Formula & Symmetry & System & Functional & Remark & Result & measured \\
\hline
AlAs$_2$Ga & P3m1 & 1/1 superlattice & GFN1-xTB (tight binding) & - & average volume per atom 22.8 Å³ per atom & - \\
cubic AgF$_3$Mg & - & - & LDA & - & calculated band-gap energy 1.78 eV & - \\
cubic BaTiO3 & Pm-3m & - & PBE & - & calculated band-gap energy 1.83 eV & band gap = 3.41 eV (thermal gap from high-temperature equilibrium conductivity (above 600 C), conductivity minimum vs PO2) \\
MnCdPI & P3m1 & - & MACE-MPA-0 (machine-learned potential) & - & formation energy from the elements -0.12 eV/atom & - \\
MoS$_2$ & - & two-dimensional (2D) nanosheet, parallel-stacked bilayer with S in the hollow position & HSEsol & doubtful & CBM depth below vacuum 4.02 eV & - \\
monoclinic HO$_2$Y & - & - & r²SCAN & - & average distance d$_{avg}$ from Y to the 7 nearest atoms 2.338 Å & - \\
TaWCN & P3m1 & - & PBE & - & near-Fermi-level density of states (DOS, window half-width ≈ 0.4 eV) 0.254 states/eV per atom & - \\
Al2Ga2PAs2Sb & Cm & 2 + 2 superlattice & PBE & - & formation energy from the elements -0.33 eV/atom & - \\